Simulation summary

LaScO3 in P42mc / r2SCAN meta-GGA (remark: without LO-TO splitting) / highest zone-center phonon frequency: 695 cm-1
(001)-oriented K2NaAgAl4S8 surface in P-1 / r2SCAN+rVV10 / ionization energy: 5.2 eV